Simulation summary

## Sn<sub>4</sub>Al<sub>2</sub>Y<sub>3</sub> (space group C2/m, No. 12)
r2SCAN meta-GGA results
(ρλ)_max (worst transport axis): 33.4 ×10⁻¹⁶ Ω m²

## Cu<sub>5</sub>PtMg<sub>6</sub> (space group Cmmm, No. 65)
r2SCAN meta-GGA results
(ρλ)_max (worst transport axis): 10.3 ×10⁻¹⁶ Ω m²